Relaxed structures from a DFT study of Al on Hf's site next to Si on Hf's site in HfZrO4 (Pc)

They can include metastable forms and reference structures, such as a clean host or a free molecule. Learned potentials proposed many of the starting structures, and made any amorphous part.

A periodic cell (AlHf22O96SiZr24, charge -1), relaxed in HSE06:
144
Lattice="-5.2703 -10.0914 5.0721 -5.2277 5.0457 -10.1443 5.2845 -5.0457 -10.1443" pbc="T T T"
Zr -0.096 -1.268 -17.706
O -1.581 -5.098 -16.657
O -1.646 -0.464 -16.264
O -3.19 -2.755 -15.957
O -0.571 -2.634 -15.96
Si -1.93 -1.881 -15.398
Hf -2.413 -6.218 -15.215
Al 0.488 -3.871 -15.018
O -1.031 -4.831 -14.107
O -3.725 -5.18 -13.944
O -3.91 -0.124 -13.908
O -1.868 -2.128 -13.757
O -1.049 0.295 -13.804
O 0.763 -2.834 -13.451
O -4.477 -7.882 -13.432
O -1.869 -7.218 -13.409
O -4.488 -2.862 -13.405
Zr -2.757 -8.893 -12.651
Zr -5.393 -6.261 -12.657
Zr -0.114 -6.178 -12.742
Zr -2.717 -3.818 -12.726
Zr -0.088 -1.153 -12.674
Zr -2.754 1.11 -12.735
Zr 2.524 -3.845 -12.646
O -1.391 -4.874 -11.484
O -1.428 -9.928 -11.377
O -4.014 -5.229 -11.417
O 1.237 -5.22 -11.416
O -4.004 -0.211 -11.372
O -1.411 0.155 -11.355
O -4.124 -10.264 -11.349
O 3.86 -4.851 -11.314
O -0.756 -2.254 -10.995
O -3.322 -7.889 -10.868
O -6.007 -7.391 -10.937
O -0.691 -7.237 -10.899
O -3.308 -2.851 -10.932
O 1.907 -2.824 -10.897
O -5.957 -2.221 -10.926
O -3.32 2.186 -10.9
Hf -2.419 -6.208 -10.172
Hf 0.211 -3.867 -10.161
Hf -5.034 1.171 -10.156
Hf -2.427 -11.293 -10.098
Hf 0.185 -8.899 -10.134
Hf 2.831 -6.254 -10.115
Hf -5.05 -3.858 -10.149
Hf -2.438 -1.18 -10.117
Hf -5.026 -8.895 -10.01
O -3.791 -5.217 -8.887
O 1.475 -5.232 -8.899
O -6.408 -4.883 -8.875
O -1.169 -4.861 -8.924
O -6.407 0.16 -8.929
O -3.741 -10.244 -8.832
O -1.141 -9.911 -8.843
O -3.786 -0.182 -8.826
O -1.154 0.149 -8.841
O 4.103 -4.865 -8.704
O 0.737 -7.904 -8.358
O 3.4 -7.292 -8.391
O -1.899 -7.233 -8.378
O -4.523 -2.842 -8.383
O 0.77 -2.846 -8.393
O -7.14 -2.227 -8.413
O -1.868 -2.215 -8.371
O -4.499 2.189 -8.382
O -1.882 -12.263 -8.316
O -4.469 -7.853 -8.327
O -7.142 -7.236 -8.347
Zr 2.501 -8.96 -7.663
Zr -0.127 -11.269 -7.566
Zr -2.722 -8.887 -7.559
Zr -5.417 -6.222 -7.583
Zr -0.152 -6.217 -7.625
Zr -2.788 -3.859 -7.613
Zr -8.015 -3.835 -7.586
Zr -5.401 -1.156 -7.554
Zr -0.127 -1.209 -7.576
Zr 2.445 -3.944 -7.498
Zr -2.802 1.177 -7.527
O 0.992 -5.031 -6.471
O -1.512 -4.903 -6.351
O -4.054 -10.267 -6.305
O 1.14 -10.169 -6.314
O -1.438 -9.924 -6.285
O -9.301 -5.221 -6.292
O -4.077 -5.212 -6.326
O -6.694 -4.89 -6.314
O -1.423 0.164 -6.298
O -4.143 -0.092 -6.247
O -0.721 -12.298 -5.776
O -3.351 -7.897 -5.79
O -5.969 -7.243 -5.77
O -0.706 -7.247 -5.826
O 1.918 -2.856 -5.781
O -8.64 -2.824 -5.82
O -3.373 -2.816 -5.832
O -5.999 -2.261 -5.822
O -0.736 -2.204 -5.81
O -3.321 2.178 -5.728
Hf -2.481 -6.217 -5.071
Hf -5.097 -3.88 -5.058
Hf 0.172 -13.972 -5.023
Hf -2.446 -11.294 -5.019
Hf -5.09 -8.924 -5.041
Hf 0.167 -8.876 -5.024
Hf -7.723 -6.254 -5.049
Hf 0.161 -3.887 -5.039
Hf -2.461 -1.183 -5.047
O -3.791 -10.249 -3.777
O -1.149 -9.928 -3.783
O -9.076 -5.235 -3.759
O -3.845 -5.237 -3.797
O -6.46 -4.865 -3.778
O -1.266 -4.846 -3.824
O -3.775 -0.112 -3.799
O -1.167 0.184 -3.76
O -1.921 -12.31 -3.253
O -4.542 -7.907 -3.252
O -1.892 -7.25 -3.308
O -4.527 -2.836 -3.302
O 0.735 -2.792 -3.286
O -1.924 -2.169 -3.259
O -7.183 -7.246 -3.239
Zr -0.129 -6.186 -2.583
Zr -2.769 -8.896 -2.506
Zr -5.426 -6.238 -2.514
Zr -2.797 -3.863 -2.536
Zr -0.135 -1.184 -2.504
O -4.058 -5.21 -1.263
O -1.398 -4.864 -1.294
O -4.054 -10.28 -1.231
O -1.42 -9.966 -1.24
O -3.358 -7.899 -0.739
O -5.974 -7.243 -0.707
O -3.346 -2.855 -0.726
O -0.716 -2.2 -0.731
Hf -2.471 -11.283 0.038
Hf -5.085 -8.917 0.03
Hf -2.425 -6.234 -0.017
O -3.806 -10.243 1.289
O -3.82 -5.256 1.257
O -4.561 -7.901 1.81

A periodic cell (AlHf22O96SiZr24, charge -1), relaxed in DD-r2SCAN (20.5% exact exchange):
144
Lattice="-5.2573 -10.0683 5.0593 -5.2122 5.0342 -10.1186 5.2723 -5.0342 -10.1186" pbc="T T T"
Zr -0.09 -1.264 -17.663
O -1.565 -5.077 -16.609
O -1.631 -0.452 -16.214
O -3.179 -2.74 -15.909
O -0.57 -2.622 -15.911
Si -1.924 -1.866 -15.353
Hf -2.404 -6.199 -15.178
Al 0.485 -3.86 -14.979
O -1.033 -4.808 -14.071
O -3.72 -5.173 -13.91
O -3.894 -0.132 -13.883
O -1.047 0.302 -13.772
O -1.861 -2.112 -13.718
O -4.466 -7.87 -13.393
O -1.867 -7.188 -13.366
O -4.475 -2.862 -13.364
O 0.758 -2.836 -13.41
Zr -0.109 -6.162 -12.709
Zr -2.7 -3.81 -12.694
Zr -2.743 1.109 -12.706
Zr -2.744 -8.871 -12.62
Zr -5.371 -6.24 -12.631
Zr 2.522 -3.835 -12.616
Zr -0.084 -1.148 -12.642
O -1.375 -4.858 -11.451
O -3.991 -5.218 -11.389
O 1.246 -5.211 -11.385
O -4.101 -10.242 -11.321
O -1.413 -9.9 -11.348
O 3.861 -4.834 -11.286
O -3.982 -0.211 -11.347
O -1.396 0.159 -11.327
O -0.748 -2.245 -10.957
O -5.989 -7.373 -10.907
O -0.683 -7.216 -10.86
O -3.294 -2.845 -10.894
O 1.907 -2.817 -10.862
O -5.936 -2.211 -10.89
O -3.305 2.18 -10.863
O -3.309 -7.873 -10.83
Hf -2.419 -11.263 -10.074
Hf 0.187 -8.88 -10.109
Hf -2.41 -6.191 -10.145
Hf 2.826 -6.233 -10.09
Hf 0.215 -3.858 -10.133
Hf -5.033 -3.849 -10.125
Hf -2.428 -1.173 -10.092
Hf -5.018 1.167 -10.134
Hf -5.013 -8.878 -9.99
O -3.785 -5.211 -8.867
O 1.47 -5.223 -8.877
O -6.395 -4.863 -8.856
O -1.169 -4.84 -8.901
O -6.394 0.169 -8.908
O -3.735 -10.226 -8.814
O -1.142 -9.88 -8.824
O -3.78 -0.186 -8.809
O -1.156 0.159 -8.82
O 4.092 -4.845 -8.684
O 3.387 -7.263 -8.362
O -4.514 -2.843 -8.354
O 0.766 -2.845 -8.364
O -7.124 -2.211 -8.385
O -4.491 2.176 -8.356
O -1.882 -12.222 -8.288
O 0.73 -7.894 -8.328
O -4.461 -7.843 -8.303
O -7.127 -7.208 -8.32
O -1.898 -7.204 -8.347
O -1.867 -2.197 -8.341
Zr 2.498 -8.935 -7.642
Zr -5.397 -6.204 -7.566
Zr -0.146 -6.199 -7.604
Zr -7.989 -3.827 -7.569
Zr -2.776 -3.85 -7.594
Zr -0.123 -1.203 -7.558
Zr -0.122 -11.24 -7.548
Zr -2.712 -8.866 -7.542
Zr 2.448 -3.932 -7.474
Zr -5.383 -1.15 -7.536
Zr -2.791 1.175 -7.51
O 1.001 -5.022 -6.451
O -4.033 -10.243 -6.289
O 1.148 -10.146 -6.295
O -1.424 -9.895 -6.27
O -9.265 -5.21 -6.277
O -4.055 -5.2 -6.31
O -6.666 -4.873 -6.298
O -1.497 -4.883 -6.332
O -1.41 0.169 -6.281
O -4.123 -0.092 -6.23
O -0.714 -12.264 -5.751
O -3.338 -7.879 -5.766
O -0.701 -7.224 -5.799
O -8.613 -2.817 -5.798
O -3.36 -2.81 -5.807
O 1.914 -2.847 -5.754
O -5.979 -2.25 -5.795
O -0.73 -2.193 -5.784
O -5.948 -7.221 -5.745
O -3.312 2.173 -5.703
Hf -2.472 -6.198 -5.059
Hf 0.175 -13.939 -5.012
Hf -2.439 -11.262 -5.009
Hf -5.074 -8.903 -5.029
Hf 0.17 -8.853 -5.014
Hf -7.701 -6.235 -5.038
Hf -5.082 -3.871 -5.046
Hf 0.161 -3.88 -5.029
Hf -2.454 -1.173 -5.035
O -3.787 -10.229 -3.771
O -1.151 -9.894 -3.777
O -9.056 -5.227 -3.754
O -3.84 -5.229 -3.79
O -6.448 -4.844 -3.772
O -1.266 -4.827 -3.815
O -3.772 -0.115 -3.792
O -1.169 0.193 -3.754
O -1.892 -7.221 -3.291
O -4.521 -2.838 -3.284
O 0.724 -2.799 -3.265
O -1.92 -12.269 -3.239
O -4.534 -7.896 -3.235
O -7.169 -7.217 -3.222
O -1.926 -2.15 -3.242
Zr -0.125 -6.171 -2.578
Zr -2.758 -8.875 -2.501
Zr -5.408 -6.22 -2.509
Zr -2.786 -3.852 -2.529
Zr -0.133 -1.178 -2.498
O -4.037 -5.2 -1.258
O -1.385 -4.847 -1.289
O -4.033 -10.256 -1.229
O -1.405 -9.937 -1.238
O -3.345 -7.882 -0.726
O -5.955 -7.222 -0.696
O -3.333 -2.849 -0.712
O -0.709 -2.189 -0.719
Hf -2.462 -11.252 0.035
Hf -5.07 -8.897 0.028
Hf -2.418 -6.215 -0.018
O -3.803 -10.227 1.282
O -3.815 -5.248 1.254
O -4.555 -7.892 1.813

A periodic cell (AlHf22O96SiZr24, charge -1), relaxed in r2SCAN:
144
Lattice="-5.2808 -10.1022 5.078 -5.2348 5.0511 -10.1561 5.2962 -5.0511 -10.1561" pbc="T T T"
Zr -0.086 -1.267 -17.73
O -1.576 -5.097 -16.668
O -1.644 -0.45 -16.277
O -3.197 -2.748 -15.969
O -0.574 -2.631 -15.972
Si -1.935 -1.871 -15.412
Hf -2.416 -6.222 -15.235
Al 0.488 -3.872 -15.036
O -1.032 -4.823 -14.126
O -3.731 -5.193 -13.959
O -3.906 -0.135 -13.939
O -1.873 -2.118 -13.768
O -1.047 0.304 -13.825
O 0.76 -2.845 -13.46
O -4.487 -7.898 -13.444
O -1.877 -7.211 -13.416
O -4.498 -2.872 -13.416
Zr -0.107 -6.182 -12.759
Zr -2.754 1.111 -12.756
Zr -2.754 -8.901 -12.668
Zr -5.394 -6.261 -12.68
Zr -2.71 -3.821 -12.745
Zr 2.537 -3.848 -12.663
Zr -0.081 -1.152 -12.689
O -1.384 -4.874 -11.492
O -4.121 -10.275 -11.359
O -1.422 -9.933 -11.385
O -4.013 -5.237 -11.426
O 1.248 -5.229 -11.423
O -4.003 -0.212 -11.387
O -1.406 0.16 -11.367
O 3.875 -4.851 -11.323
O -0.749 -2.254 -10.993
O -3.323 -7.895 -10.868
O -6.017 -7.404 -10.948
O -0.686 -7.243 -10.898
O -3.307 -2.852 -10.933
O 1.917 -2.824 -10.9
O -5.961 -2.222 -10.929
O -3.319 2.19 -10.901
Hf -2.42 -6.211 -10.186
Hf -5.054 -3.862 -10.165
Hf 0.219 -3.871 -10.172
Hf -5.039 1.172 -10.174
Hf -2.428 -11.301 -10.113
Hf 0.189 -8.909 -10.148
Hf 2.84 -6.255 -10.129
Hf -2.438 -1.177 -10.132
Hf -5.032 -8.907 -10.029
O -1.14 -9.911 -8.855
O -3.796 -5.231 -8.899
O 1.484 -5.242 -8.907
O -6.418 -4.878 -8.889
O -1.168 -4.854 -8.934
O -6.415 0.171 -8.94
O -1.155 0.162 -8.853
O -3.745 -10.262 -8.845
O -3.791 -0.19 -8.842
O 4.118 -4.858 -8.715
O 0.731 -7.923 -8.361
O 3.399 -7.285 -8.396
O -7.163 -7.231 -8.351
O -1.909 -7.225 -8.379
O -4.538 -2.855 -8.386
O 0.767 -2.856 -8.396
O -7.158 -2.217 -8.418
O -1.879 -2.202 -8.373
O -4.514 2.18 -8.389
O -1.892 -12.262 -8.319
O -4.483 -7.87 -8.334
Zr 2.511 -8.965 -7.674
Zr -0.12 -11.279 -7.577
Zr -2.721 -8.895 -7.572
Zr -5.419 -6.226 -7.596
Zr -0.144 -6.221 -7.637
Zr -2.787 -3.862 -7.626
Zr -8.023 -3.84 -7.6
Zr -5.403 -1.154 -7.565
Zr -0.121 -1.208 -7.589
Zr 2.466 -3.947 -7.498
Zr -2.8 1.179 -7.541
O 1.002 -5.038 -6.471
O -1.507 -4.898 -6.352
O -4.054 -10.277 -6.308
O 1.15 -10.181 -6.314
O -1.434 -9.929 -6.288
O -9.31 -5.229 -6.296
O -4.076 -5.218 -6.329
O -6.699 -4.89 -6.318
O -4.149 -0.088 -6.251
O -1.421 0.17 -6.301
O -0.717 -12.309 -5.77
O -3.353 -7.901 -5.786
O -5.975 -7.249 -5.765
O -0.704 -7.25 -5.82
O 1.922 -2.855 -5.771
O -8.651 -2.824 -5.819
O -3.376 -2.815 -5.829
O -6.006 -2.26 -5.814
O -0.733 -2.202 -5.804
O -3.328 2.185 -5.725
Hf -7.734 -6.257 -5.059
Hf -2.483 -6.219 -5.08
Hf -5.104 -3.884 -5.067
Hf -2.464 -1.179 -5.056
Hf 0.177 -13.987 -5.032
Hf -2.448 -11.301 -5.028
Hf -5.095 -8.932 -5.049
Hf 0.17 -8.882 -5.035
Hf 0.16 -3.892 -5.05
O -3.797 -10.265 -3.783
O -1.15 -9.924 -3.79
O -9.09 -5.247 -3.766
O -3.851 -5.249 -3.803
O -6.47 -4.858 -3.785
O -1.267 -4.84 -3.829
O -3.784 -0.116 -3.807
O -1.169 0.196 -3.766
O -1.932 -12.309 -3.251
O -1.904 -7.243 -3.305
O -4.545 -2.849 -3.298
O 0.723 -2.812 -3.277
O -1.939 -2.156 -3.256
O -4.558 -7.924 -3.248
O -7.204 -7.239 -3.236
Zr -0.125 -6.19 -2.591
Zr -2.769 -8.904 -2.511
Zr -5.431 -6.241 -2.52
Zr -2.797 -3.865 -2.541
Zr -0.132 -1.182 -2.509
O -4.058 -5.217 -1.259
O -1.395 -4.863 -1.291
O -4.055 -10.292 -1.229
O -1.415 -9.972 -1.238
O -3.361 -7.905 -0.727
O -5.982 -7.249 -0.697
O -3.349 -2.856 -0.714
O -0.714 -2.201 -0.721
Hf -2.473 -11.29 0.033
Hf -5.093 -8.927 0.026
Hf -2.427 -6.236 -0.02
O -3.815 -10.264 1.288
O -3.827 -5.27 1.26
O -4.578 -7.921 1.818
